Relaxed structures from a DFT study of Si on C's site at the C core of the basal 90° Shockley partial in SiC (P63mc)

They can include metastable forms and reference structures, such as a clean host or a free molecule. Learned potentials proposed many of the starting structures, and made any amorphous part.

The defect in the dipole's cell (C447Si449), relaxed in r2SCAN:
896
Lattice="19.5527 -20.1928 -1.5565 17.7566 20.1928 1.5522 0 0 12.3107" pbc="T T T"
Si 8.982 -2.397 -0.172
C 8.896 -5.519 -0.067
C 5.47 -2.982 -0.061
C 17.576 -17.964 -0.016
Si 19.366 -17.339 -0.012
C 19.452 -15.446 -0.013
Si 15.937 -14.795 -0.013
Si 21.24 -14.817 -0.014
C 15.97 -12.905 -0.012
C 21.282 -12.915 -0.014
Si 14.205 -12.277 -0.012
Si 19.51 -12.284 -0.013
Si 24.851 -12.3 -0.02
C 14.206 -10.404 -0.012
C 19.52 -10.392 -0.012
C 24.865 -10.39 -0.014
Si 12.43 -9.796 -0.014
Si 17.742 -9.764 -0.011
Si 28.433 -9.756 -0.016
Si 23.083 -9.749 -0.012
C 12.415 -7.923 -0.019
C 17.722 -7.872 -0.009
C 23.077 -7.84 -0.009
C 28.443 -7.828 -0.009
Si 8.887 -7.365 -0.038
Si 14.174 -7.287 -0.012
Si 19.491 -7.239 -0.009
Si 24.859 -7.194 -0.008
Si 30.235 -7.204 -0.017
C 14.136 -5.41 -0.009
C 19.439 -5.349 -0.007
C 24.83 -5.283 -0.003
C 30.261 -5.287 -0.022
Si 5.399 -4.851 -0.043
Si 10.651 -4.895 -0.017
Si 15.88 -4.75 -0.006
Si 21.203 -4.704 -0.008
Si 32.082 -4.689 -0.013
Si 26.62 -4.616 0.031
C 10.664 -3.063 -0.005
C 15.784 -2.86 0
C 21.089 -2.809 -0.01
C 32.163 -2.783 -0.018
Si 14.002 -2.258 0.002
Si 3.79 -2.243 -0.003
Si 19.27 -2.197 -0.004
Si 24.643 -2.114 0.012
Si 30.375 -2.107 -0.03
C 13.811 -0.37 0.019
C 4.025 -0.337 0.04
C 19.061 -0.313 -0.001
C 36.008 -0.303 -0.009
C 26.565 -2.683 0.091
Si 12.025 0.224 0.058
Si 27.169 0.537 0.371
Si 9.496 0.206 1.23
C 8.11 -3.07 1.385
Si 25.079 0.534 1.404
C 8.956 2.091 1.424
C 20.227 -17.977 1.53
Si 22.034 -17.355 1.534
C 22.116 -15.458 1.527
C 16.804 -15.431 1.525
Si 18.581 -14.805 1.524
Si 23.914 -14.833 1.522
C 13.326 -12.885 1.527
C 18.622 -12.909 1.525
C 23.95 -12.925 1.521
Si 16.855 -12.28 1.526
Si 22.175 -12.286 1.524
C 11.55 -10.415 1.527
C 16.86 -10.398 1.527
C 22.19 -10.387 1.526
C 27.54 -10.403 1.523
Si 9.774 -9.814 1.524
Si 15.085 -9.778 1.527
Si 20.407 -9.757 1.528
Si 25.76 -9.748 1.525
C 9.767 -7.95 1.512
C 15.065 -7.895 1.527
C 20.392 -7.858 1.53
C 25.763 -7.826 1.529
Si 11.534 -7.335 1.525
Si 16.826 -7.257 1.53
Si 22.168 -7.222 1.53
Si 27.55 -7.184 1.534
C 6.259 -5.466 1.512
C 11.518 -5.476 1.528
C 16.776 -5.372 1.533
C 22.12 -5.328 1.532
C 27.558 -5.265 1.546
Si 8.051 -4.91 1.464
Si 13.251 -4.794 1.53
Si 18.53 -4.725 1.533
Si 23.893 -4.673 1.534
Si 29.385 -4.655 1.532
C 2.892 -2.868 1.536
C 13.188 -2.905 1.541
C 18.418 -2.833 1.535
C 23.777 -2.78 1.536
C 29.455 -2.758 1.532
Si 6.346 -2.535 1.498
Si 11.422 -2.322 1.527
Si 16.616 -2.218 1.543
Si 21.941 -2.174 1.534
Si 33.117 -2.173 1.525
C 1.343 -0.314 1.546
C 21.695 -0.292 1.531
C 33.358 -0.28 1.498
Si 19.896 0.328 1.542
Si 35.158 0.337 1.521
Si 29.925 0.394 1.523
C 3.348 2.201 1.546
C 19.725 2.22 1.543
Si 5.167 2.823 1.538
Si 10.75 2.759 1.52
Si 16.154 2.82 1.547
Si 21.469 2.864 1.54
Si 31.856 2.893 1.542
C 5.242 4.718 1.533
C 10.685 4.662 1.533
C 16.067 4.711 1.543
C 21.395 4.748 1.545
C 31.919 4.779 1.542
Si 7.053 5.317 1.51
Si 12.468 5.316 1.541
Si 17.837 5.354 1.543
Si 28.425 5.455 1.548
C 7.076 7.238 1.528
C 12.442 7.227 1.541
C 17.797 7.249 1.543
C 23.118 7.279 1.547
C 28.426 7.319 1.542
Si 10.654 7.857 1.538
Si 16.012 7.869 1.543
Si 21.341 7.884 1.544
Si 26.651 7.911 1.548
C 10.658 9.775 1.542
C 16.006 9.764 1.543
C 21.328 9.761 1.541
C 26.644 9.771 1.538
Si 14.229 10.402 1.543
Si 19.556 10.391 1.542
Si 24.868 10.376 1.539
C 24.868 12.242 1.532
C 14.251 12.309 1.546
C 19.568 12.28 1.542
Si 16.04 12.929 1.545
Si 21.343 12.887 1.539
C 16.096 14.824 1.547
C 21.38 14.764 1.538
Si 17.892 15.449 1.546
Si 16.255 17.995 1.549
Si 27.662 -2.092 1.607
C 11.235 -0.429 1.576
C 16.399 -0.332 1.56
Si 3.15 0.308 1.562
Si 14.579 0.281 1.584
C 14.382 2.175 1.552
C 30.081 2.287 1.557
C 24.91 2.385 1.551
Si 26.661 2.989 1.602
C 26.664 4.844 1.573
Si 23.146 5.401 1.551
C 18.004 17.347 1.551
Si 6.935 -0.435 1.722
C 28.155 -0.239 1.737
C 8.579 -0.549 2.637
Si 8.866 -2.39 2.929
C 8.891 -5.497 3.031
Si 24.684 -2.118 3.044
C 24.411 -0.237 3.001
C 30.818 -0.249 3.013
Si 22.555 0.36 3.05
Si 32.561 0.361 3.05
Si 7.933 2.735 2.992
C 7.951 4.654 3.032
C 17.57 -17.963 3.063
Si 19.361 -17.337 3.066
C 19.449 -15.444 3.064
Si 15.947 -14.781 3.065
Si 21.236 -14.814 3.064
C 15.976 -12.897 3.066
C 21.28 -12.912 3.063
Si 14.208 -12.279 3.068
Si 19.508 -12.283 3.065
Si 24.852 -12.3 3.059
C 14.208 -10.407 3.067
C 19.519 -10.392 3.067
C 24.866 -10.39 3.064
Si 12.433 -9.8 3.065
Si 17.741 -9.765 3.067
Si 28.433 -9.755 3.065
Si 23.084 -9.749 3.065
C 12.421 -7.933 3.061
C 17.721 -7.873 3.069
C 23.077 -7.839 3.068
C 28.443 -7.827 3.074
Si 8.888 -7.354 3.051
Si 14.176 -7.288 3.065
Si 19.489 -7.239 3.069
Si 24.859 -7.195 3.068
Si 30.235 -7.204 3.075
C 14.138 -5.411 3.067
C 19.437 -5.35 3.072
C 24.833 -5.286 3.069
C 30.263 -5.288 3.083
Si 10.637 -4.852 3.053
Si 5.403 -4.846 3.075
Si 15.879 -4.748 3.072
Si 21.201 -4.706 3.071
Si 32.088 -4.697 3.073
Si 26.623 -4.618 3.075
C 5.481 -2.98 3.088
C 10.616 -2.97 3.062
C 15.779 -2.855 3.08
C 21.083 -2.814 3.071
C 32.182 -2.802 3.076
C 26.573 -2.687 3.078
Si 13.99 -2.252 3.089
Si 3.785 -2.25 3.083
Si 19.267 -2.199 3.075
Si 30.413 -2.111 3.068
C 13.714 -0.37 3.146
C 3.927 -0.342 3.132
C 19.05 -0.315 3.074
C 35.997 -0.301 3.072
Si 0.498 0.323 3.09
Si 17.251 0.31 3.088
C 11.66 2.116 3.091
C 6.037 2.218 3.101
C 17.071 2.203 3.083
C 22.354 2.246 3.082
C 32.708 2.255 3.074
C 27.525 2.375 3.148
Si 13.453 2.78 3.092
Si 18.825 2.842 3.08
Si 24.07 2.928 3.101
Si 34.482 2.872 3.074
Si 29.275 2.997 3.092
C 13.376 4.68 3.082
C 18.74 4.729 3.081
C 24.03 4.799 3.101
C 29.299 4.849 3.082
Si 9.758 5.284 3.068
Si 15.156 5.334 3.083
Si 20.5 5.372 3.083
Si 25.782 5.442 3.107
Si 31.069 5.435 3.081
C 9.757 7.213 3.076
C 15.121 7.238 3.082
C 20.462 7.26 3.082
C 25.769 7.307 3.091
Si 7.977 7.87 3.07
Si 13.332 7.861 3.082
Si 18.682 7.875 3.082
Si 23.993 7.899 3.085
Si 29.31 7.915 3.082
C 13.331 9.767 3.083
C 18.671 9.761 3.081
C 23.983 9.764 3.079
Si 11.553 10.421 3.081
Si 16.898 10.398 3.082
Si 22.211 10.384 3.08
C 11.569 12.345 3.084
C 16.918 12.296 3.083
C 22.216 12.263 3.078
Si 18.699 12.916 3.082
Si 23.992 12.857 3.072
Si 13.367 12.951 3.083
C 18.753 14.807 3.084
C 13.412 14.852 3.084
Si 20.54 15.423 3.081
Si 15.222 15.467 3.085
C 15.328 17.366 3.086
Si 18.912 17.981 3.09
Si 11.837 0.213 3.191
Si 5.665 0.355 3.292
Si 27.875 0.564 3.443
Si 8.39 0.216 4.351
C 8.071 -3.007 4.505
Si 29.968 0.54 4.471
C 8.795 2.088 4.519
C 20.22 -17.973 4.605
Si 22.024 -17.346 4.61
C 22.111 -15.451 4.603
C 16.801 -15.433 4.604
Si 18.579 -14.806 4.604
Si 23.908 -14.822 4.602
C 13.323 -12.892 4.606
C 18.621 -12.91 4.604
C 23.947 -12.918 4.6
Si 16.855 -12.28 4.606
Si 22.173 -12.283 4.602
C 11.551 -10.416 4.604
C 16.86 -10.397 4.607
C 22.189 -10.385 4.604
C 27.539 -10.403 4.6
Si 9.775 -9.816 4.601
Si 15.084 -9.776 4.606
Si 20.407 -9.755 4.605
Si 25.761 -9.746 4.603
C 9.77 -7.955 4.588
C 15.064 -7.893 4.606
C 20.393 -7.856 4.607
C 25.762 -7.824 4.607
Si 11.533 -7.332 4.594
Si 16.825 -7.256 4.608
Si 22.17 -7.218 4.607
Si 27.545 -7.174 4.613
C 6.265 -5.475 4.601
C 11.517 -5.471 4.59
C 16.775 -5.372 4.611
C 22.127 -5.322 4.609
C 27.535 -5.241 4.625
Si 8.027 -4.874 4.561
Si 13.255 -4.803 4.608
Si 18.529 -4.725 4.611
Si 23.905 -4.666 4.607
Si 29.34 -4.603 4.608
C 2.886 -2.866 4.619
C 13.195 -2.923 4.62
C 18.416 -2.833 4.615
C 23.811 -2.764 4.599
C 29.337 -2.63 4.604
Si 11.428 -2.375 4.634
Si 6.385 -2.293 4.598
Si 16.617 -2.218 4.62
Si 21.952 -2.171 4.603
Si 33.127 -2.174 4.606
C 1.337 -0.314 4.647
C 16.413 -0.332 4.627
C 21.695 -0.292 4.58
C 33.357 -0.282 4.604
Si 14.604 0.284 4.645
Si 19.894 0.328 4.603
Si 35.154 0.338 4.614
Si 25.119 0.387 4.6
C 3.355 2.202 4.638
C 14.398 2.178 4.626
C 19.72 2.22 4.617
C 24.957 2.284 4.633
C 30.139 2.39 4.62
Si 10.684 2.686 4.605
Si 5.183 2.835 4.649
Si 16.162 2.823 4.622
Si 21.462 2.864 4.618
Si 31.889 2.936 4.616
C 10.654 4.622 4.613
C 5.243 4.726 4.629
C 16.071 4.713 4.621
C 21.392 4.749 4.621
C 26.662 4.831 4.649
C 31.939 4.808 4.617
Si 7.058 5.309 4.594
Si 12.452 5.296 4.618
Si 17.84 5.355 4.621
Si 23.14 5.414 4.627
Si 28.425 5.444 4.631
C 7.078 7.234 4.606
C 12.435 7.216 4.619
C 17.798 7.25 4.621
C 23.114 7.287 4.624
C 28.426 7.312 4.623
Si 10.652 7.858 4.616
Si 16.013 7.869 4.62
Si 21.338 7.887 4.622
Si 26.651 7.909 4.626
C 10.657 9.775 4.619
C 16.006 9.764 4.62
C 21.326 9.763 4.62
C 26.644 9.769 4.617
Si 14.229 10.404 4.621
Si 19.555 10.392 4.62
Si 24.869 10.378 4.617
C 24.87 12.247 4.612
C 14.251 12.312 4.622
C 19.568 12.281 4.621
Si 16.04 12.93 4.622
Si 21.343 12.888 4.618
C 16.095 14.825 4.623
C 21.382 14.766 4.62
Si 17.892 15.451 4.624
C 18.003 17.35 4.628
Si 16.252 17.995 4.626
Si 27.381 -2.063 4.673
C 6.615 -0.386 4.719
Si 3.145 0.306 4.681
Si 26.668 2.971 4.675
C 11.035 -0.544 4.849
C 26.894 -0.233 4.799
C 9.5 -0.555 5.572
Si 8.983 -2.388 5.987
C 17.572 -17.963 6.139
Si 19.36 -17.336 6.143
C 19.448 -15.443 6.143
Si 15.937 -14.795 6.143
Si 21.234 -14.813 6.141
C 15.969 -12.905 6.143
C 21.279 -12.911 6.141
Si 14.205 -12.277 6.144
Si 19.508 -12.282 6.142
Si 24.85 -12.294 6.135
C 14.206 -10.404 6.144
C 19.519 -10.391 6.144
C 24.866 -10.386 6.141
Si 12.431 -9.795 6.143
Si 17.742 -9.763 6.145
Si 28.433 -9.756 6.14
Si 23.083 -9.747 6.143
C 12.416 -7.923 6.14
C 17.722 -7.872 6.146
C 23.076 -7.838 6.146
C 28.443 -7.827 6.146
Si 8.886 -7.359 6.122
Si 14.174 -7.286 6.146
Si 19.49 -7.238 6.147
Si 24.859 -7.193 6.147
Si 30.235 -7.204 6.138
C 8.895 -5.51 6.096
C 19.439 -5.349 6.149
C 30.261 -5.287 6.134
Si 10.65 -4.894 6.14
Si 5.412 -4.813 6.131
Si 21.203 -4.704 6.147
Si 32.081 -4.689 6.142
C 5.495 -2.924 6.127
C 21.089 -2.809 6.145
C 32.162 -2.783 6.137
Si 30.374 -2.107 6.125
C 24.234 -0.261 6.104
C 35.999 -0.302 6.149
C 30.639 -0.216 6.078
Si 22.491 0.351 6.13
Si 32.493 0.371 6.122
C 11.69 2.119 6.147
Si 7.949 2.732 6.101
C 7.954 4.654 6.13
Si 9.758 5.287 6.147
Si 7.977 7.871 6.148
C 14.136 -5.409 6.15
C 24.83 -5.282 6.152
Si 15.879 -4.749 6.151
Si 26.62 -4.616 6.186
C 10.661 -3.063 6.154
C 15.781 -2.858 6.16
C 26.565 -2.682 6.246
Si 13.997 -2.256 6.163
Si 3.792 -2.237 6.16
Si 19.27 -2.197 6.151
Si 24.643 -2.114 6.167
C 13.793 -0.368 6.187
C 4.05 -0.34 6.224
C 19.06 -0.312 6.154
Si 11.999 0.224 6.235
Si 0.481 0.327 6.168
Si 17.246 0.31 6.168
C 6.091 2.158 6.186
C 17.069 2.203 6.164
C 22.345 2.245 6.152
C 32.695 2.256 6.153
C 27.514 2.352 6.227
Si 13.466 2.793 6.156
Si 18.825 2.84 6.16
Si 24.065 2.933 6.155
Si 29.267 2.945 6.175
Si 34.476 2.869 6.155
C 13.381 4.687 6.157
C 18.74 4.728 6.16
C 24.027 4.801 6.159
C 29.292 4.818 6.168
Si 15.159 5.338 6.158
Si 20.5 5.371 6.161
Si 25.782 5.44 6.181
Si 31.062 5.423 6.159
C 9.758 7.215 6.153
C 15.123 7.239 6.158
C 20.462 7.26 6.161
C 25.769 7.306 6.167
Si 13.334 7.86 6.157
Si 18.682 7.876 6.16
Si 23.993 7.899 6.163
Si 29.31 7.916 6.16
C 13.333 9.765 6.158
C 18.671 9.763 6.16
C 23.983 9.765 6.157
Si 11.555 10.416 6.159
Si 16.898 10.398 6.16
Si 22.211 10.385 6.158
C 11.575 12.333 6.162
C 16.918 12.297 6.161
C 22.218 12.265 6.156
Si 13.369 12.949 6.163
Si 18.699 12.917 6.16
Si 23.995 12.855 6.154
C 13.418 14.848 6.166
C 18.752 14.808 6.162
Si 20.537 15.428 6.161
Si 15.225 15.466 6.164
C 15.333 17.364 6.166
Si 18.908 17.981 6.174
Si 5.939 0.254 6.291
Si 27.169 0.537 6.526
Si 9.424 0.203 7.379
C 8.074 -3.033 7.525
Si 8.032 -4.882 7.615
Si 25.079 0.534 7.559
C 8.967 2.098 7.577
C 20.221 -17.975 7.682
Si 22.026 -17.35 7.682
C 22.112 -15.453 7.679
C 16.803 -15.431 7.681
Si 18.58 -14.804 7.681
Si 23.909 -14.825 7.668
C 13.326 -12.885 7.683
C 18.621 -12.909 7.681
C 23.948 -12.92 7.672
Si 16.855 -12.28 7.681
Si 22.173 -12.283 7.679
C 11.55 -10.415 7.683
C 16.86 -10.397 7.682
C 22.189 -10.385 7.682
C 27.54 -10.402 7.678
Si 9.774 -9.812 7.68
Si 15.085 -9.778 7.683
Si 20.407 -9.756 7.683
Si 25.761 -9.746 7.68
C 9.768 -7.948 7.668
C 15.066 -7.895 7.683
C 20.392 -7.858 7.685
C 25.763 -7.826 7.685
Si 11.533 -7.33 7.683
Si 16.826 -7.256 7.685
Si 22.168 -7.221 7.685
Si 27.55 -7.184 7.69
C 6.259 -5.461 7.667
C 11.514 -5.469 7.688
C 16.777 -5.372 7.689
C 22.12 -5.327 7.687
C 27.558 -5.265 7.702
Si 13.247 -4.79 7.688
Si 18.53 -4.725 7.688
Si 23.893 -4.673 7.689
Si 29.385 -4.654 7.687
C 2.886 -2.871 7.689
C 13.175 -2.9 7.701
C 18.418 -2.832 7.691
C 23.778 -2.78 7.691
C 29.455 -2.758 7.687
Si 6.377 -2.356 7.672
Si 11.404 -2.315 7.689
Si 16.616 -2.217 7.699
Si 21.941 -2.174 7.689
Si 33.115 -2.173 7.68
C 1.333 -0.314 7.7
C 16.398 -0.331 7.715
C 21.695 -0.292 7.686
C 33.354 -0.28 7.654
Si 3.138 0.309 7.713
Si 14.577 0.284 7.741
Si 19.897 0.329 7.696
Si 35.152 0.338 7.677
Si 29.925 0.394 7.678
C 3.343 2.204 7.7
C 14.383 2.177 7.708
C 19.725 2.22 7.698
C 30.081 2.287 7.713
C 24.91 2.385 7.707
Si 5.171 2.816 7.693
Si 10.753 2.758 7.676
Si 16.155 2.821 7.703
Si 21.469 2.864 7.695
Si 31.855 2.893 7.698
C 5.24 4.716 7.688
C 10.687 4.662 7.689
C 16.067 4.712 7.699
C 21.395 4.748 7.7
C 26.664 4.844 7.729
C 31.919 4.779 7.697
Si 7.051 5.318 7.666
Si 12.469 5.316 7.696
Si 17.837 5.354 7.698
Si 23.146 5.401 7.706
Si 28.425 5.455 7.703
C 7.074 7.24 7.683
C 12.443 7.227 7.697
C 17.797 7.249 7.698
C 23.117 7.279 7.702
C 28.426 7.319 7.698
Si 10.654 7.857 7.694
Si 16.012 7.869 7.698
Si 21.341 7.885 7.699
Si 26.651 7.911 7.704
C 10.658 9.775 7.697
C 16.006 9.764 7.699
C 21.328 9.762 7.697
C 26.644 9.77 7.695
Si 14.229 10.402 7.699
Si 19.558 10.394 7.698
Si 24.868 10.377 7.696
C 24.869 12.243 7.691
C 14.251 12.309 7.701
C 19.572 12.285 7.698
Si 16.04 12.929 7.701
Si 21.349 12.896 7.695
C 16.095 14.823 7.702
C 21.391 14.779 7.695
Si 17.89 15.449 7.702
C 18 17.346 7.708
Si 16.252 17.995 7.705
Si 27.662 -2.092 7.762
C 11.174 -0.423 7.763
Si 26.661 2.989 7.757
C 6.757 -0.518 7.895
C 28.155 -0.239 7.893
C 8.287 -0.529 8.632
Si 8.811 -2.361 9.067
Si 7.936 2.724 9.128
C 17.57 -17.963 9.219
Si 19.361 -17.337 9.221
C 19.449 -15.444 9.22
Si 15.947 -14.781 9.221
Si 21.236 -14.814 9.218
C 15.976 -12.897 9.222
C 21.28 -12.913 9.218
Si 14.208 -12.279 9.223
Si 19.508 -12.283 9.22
Si 24.852 -12.301 9.212
C 14.207 -10.407 9.222
C 19.519 -10.392 9.222
C 24.867 -10.39 9.219
Si 12.433 -9.799 9.22
Si 17.741 -9.765 9.222
Si 28.433 -9.756 9.22
Si 23.084 -9.749 9.221
C 12.422 -7.931 9.216
C 17.721 -7.873 9.224
C 23.077 -7.84 9.223
C 28.442 -7.827 9.229
Si 8.885 -7.346 9.201
Si 14.176 -7.287 9.22
Si 19.49 -7.239 9.224
Si 24.859 -7.195 9.224
Si 30.235 -7.204 9.23
C 8.881 -5.484 9.178
C 14.138 -5.41 9.222
C 19.438 -5.351 9.227
C 24.833 -5.286 9.225
C 30.263 -5.288 9.238
Si 5.41 -4.822 9.213
Si 10.622 -4.837 9.207
Si 15.878 -4.748 9.228
Si 21.202 -4.706 9.226
Si 32.088 -4.697 9.228
Si 26.623 -4.618 9.231
C 5.495 -2.942 9.215
C 10.578 -2.942 9.216
C 15.777 -2.854 9.235
C 21.084 -2.814 9.226
C 32.182 -2.802 9.232
C 26.573 -2.687 9.234
Si 3.783 -2.248 9.226
Si 13.987 -2.25 9.244
Si 19.268 -2.198 9.23
Si 24.684 -2.118 9.2
Si 30.412 -2.111 9.224
C 3.96 -0.345 9.248
C 19.052 -0.315 9.228
C 35.992 -0.301 9.226
C 24.411 -0.237 9.156
C 30.817 -0.249 9.169
Si 0.491 0.325 9.24
Si 5.753 0.252 9.25
Si 17.255 0.311 9.241
Si 22.555 0.36 9.205
Si 32.56 0.361 9.206
C 6.056 2.148 9.208
C 11.664 2.119 9.247
C 17.072 2.204 9.238
C 22.354 2.246 9.237
C 32.707 2.255 9.23
Si 13.455 2.782 9.248
Si 18.826 2.843 9.235
Si 34.481 2.872 9.23
Si 29.275 2.997 9.248
C 7.95 4.648 9.183
C 13.376 4.681 9.238
C 18.741 4.73 9.237
C 29.299 4.849 9.237
Si 9.756 5.282 9.222
Si 15.157 5.335 9.239
Si 20.5 5.372 9.238
Si 31.069 5.435 9.236
C 9.756 7.212 9.231
C 15.121 7.238 9.238
C 20.462 7.26 9.237
C 25.769 7.307 9.246
Si 7.977 7.87 9.225
Si 13.332 7.861 9.238
Si 18.682 7.877 9.237
Si 23.993 7.899 9.241
Si 29.31 7.915 9.238
C 13.331 9.767 9.238
C 18.671 9.764 9.236
C 23.983 9.764 9.234
Si 11.553 10.421 9.237
Si 16.898 10.398 9.237
Si 22.211 10.387 9.235
C 11.569 12.345 9.24
C 16.919 12.297 9.238
C 22.218 12.267 9.233
Si 18.7 12.917 9.237
Si 23.992 12.863 9.227
Si 13.366 12.951 9.238
C 18.753 14.807 9.239
C 13.411 14.851 9.239
Si 20.539 15.426 9.235
Si 15.221 15.467 9.24
C 15.325 17.365 9.241
Si 18.908 17.98 9.245
C 13.712 -0.367 9.299
C 27.525 2.375 9.303
Si 24.07 2.928 9.257
C 24.03 4.799 9.256
Si 25.782 5.442 9.262
Si 11.834 0.218 9.351
Si 27.875 0.564 9.599
Si 8.336 0.21 10.454
Si 29.968 0.54 10.627
Si 23.913 -14.832 10.747
C 9.769 -7.954 10.738
Si 11.532 -7.329 10.745
C 6.262 -5.48 10.74
C 11.513 -5.464 10.739
Si 8.021 -4.873 10.714
C 8.056 -3.005 10.66
Si 6.369 -2.3 10.75
C 21.696 -0.292 10.736
C 8.788 2.081 10.661
Si 5.178 2.833 10.75
Si 7.059 5.306 10.742
C 20.226 -17.975 10.758
Si 22.03 -17.352 10.759
C 22.115 -15.456 10.755
C 16.802 -15.434 10.76
Si 18.581 -14.807 10.76
C 13.322 -12.892 10.762
C 18.622 -12.91 10.76
C 23.95 -12.924 10.751
Si 16.855 -12.28 10.761
Si 22.175 -12.286 10.756
C 11.551 -10.416 10.759
C 16.86 -10.397 10.762
C 22.19 -10.387 10.759
C 27.539 -10.404 10.755
Si 9.775 -9.815 10.753
Si 15.085 -9.776 10.761
Si 20.408 -9.756 10.761
Si 25.761 -9.747 10.758
C 15.065 -7.893 10.76
C 20.394 -7.856 10.763
C 25.762 -7.825 10.763
Si 16.826 -7.256 10.762
Si 22.17 -7.219 10.763
Si 27.545 -7.175 10.768
C 16.776 -5.372 10.765
C 22.127 -5.322 10.764
C 27.535 -5.241 10.78
Si 13.253 -4.802 10.76
Si 18.53 -4.726 10.766
Si 23.905 -4.666 10.762
Si 29.34 -4.603 10.764
C 2.886 -2.866 10.767
C 13.189 -2.922 10.77
C 18.418 -2.834 10.769
C 23.811 -2.764 10.754
C 29.337 -2.63 10.76
Si 11.421 -2.369 10.784
Si 16.62 -2.218 10.773
Si 21.952 -2.172 10.759
Si 33.127 -2.174 10.762
Si 27.38 -2.063 10.829
C 6.568 -0.397 10.758
C 1.344 -0.314 10.784
C 16.419 -0.332 10.778
C 33.358 -0.282 10.76
Si 3.153 0.307 10.796
Si 14.614 0.286 10.793
Si 19.895 0.328 10.758
Si 35.155 0.338 10.77
Si 25.119 0.387 10.755
C 3.353 2.202 10.776
C 14.401 2.18 10.78
C 19.72 2.22 10.773
C 24.957 2.284 10.788
C 30.139 2.389 10.776
Si 10.682 2.683 10.757
Si 16.163 2.825 10.778
Si 21.462 2.864 10.773
Si 31.889 2.936 10.772
Si 26.668 2.971 10.831
C 10.652 4.62 10.767
C 5.243 4.724 10.754
C 16.072 4.714 10.776
C 21.392 4.749 10.776
C 26.662 4.831 10.804
C 31.939 4.808 10.773
Si 12.451 5.295 10.773
Si 17.84 5.356 10.776
Si 23.14 5.414 10.782
Si 28.425 5.444 10.786
C 7.078 7.232 10.76
C 12.434 7.216 10.774
C 17.799 7.25 10.776
C 23.113 7.287 10.779
C 28.426 7.312 10.778
Si 10.652 7.857 10.77
Si 16.013 7.87 10.775
Si 21.338 7.887 10.776
Si 26.651 7.909 10.781
C 10.657 9.775 10.774
C 16.006 9.765 10.776
C 21.326 9.764 10.774
C 26.644 9.768 10.771
Si 14.229 10.404 10.776
Si 19.556 10.394 10.775
Si 24.87 10.377 10.77
C 24.87 12.246 10.763
C 14.251 12.311 10.777
C 19.571 12.284 10.776
Si 16.04 12.93 10.777
Si 21.347 12.894 10.773
C 16.094 14.825 10.778
C 21.389 14.776 10.772
Si 17.89 15.45 10.778
C 18 17.349 10.782
Si 16.249 17.995 10.781
C 11.034 -0.539 10.993
C 26.893 -0.233 10.954
C 9.488 -0.555 11.688
C 30.64 -0.216 12.233
Si 5.841 0.349 12.242
Si 7.942 2.73 12.242
C 24.234 -0.261 12.259
Si 0.494 0.325 12.318
Si 17.247 0.31 12.323
Si 22.491 0.351 12.285
Si 32.494 0.371 12.278
C 11.688 2.118 12.3
C 6.061 2.217 12.288
C 17.069 2.203 12.319
C 22.345 2.245 12.308
C 32.696 2.256 12.309
Si 13.466 2.794 12.31
Si 18.825 2.84 12.315
Si 24.065 2.933 12.31
Si 29.267 2.945 12.33
Si 34.478 2.869 12.311
C 7.954 4.653 12.282
C 13.381 4.688 12.312
C 18.74 4.728 12.315
C 24.027 4.801 12.314
C 29.292 4.818 12.323
Si 9.756 5.286 12.301
Si 15.159 5.338 12.313
Si 20.5 5.371 12.316
Si 25.782 5.44 12.336
Si 31.062 5.423 12.314
C 9.758 7.214 12.308
C 15.123 7.239 12.314
C 20.462 7.259 12.315
C 25.769 7.306 12.322
Si 7.977 7.87 12.303
Si 13.333 7.859 12.312
Si 18.682 7.876 12.315
Si 23.993 7.899 12.318
Si 29.31 7.916 12.315
C 13.333 9.765 12.313
C 18.671 9.762 12.314
C 23.983 9.765 12.311
Si 11.555 10.416 12.314
Si 16.898 10.398 12.315
Si 22.21 10.384 12.312
C 11.575 12.333 12.318
C 16.917 12.297 12.316
C 22.217 12.263 12.31
Si 13.369 12.949 12.318
Si 18.699 12.916 12.315
Si 23.994 12.852 12.302
C 13.418 14.848 12.321
C 18.751 14.807 12.316
Si 20.537 15.426 12.313
Si 15.225 15.466 12.319
C 15.334 17.364 12.322
Si 18.909 17.98 12.323
C 27.514 2.353 12.382
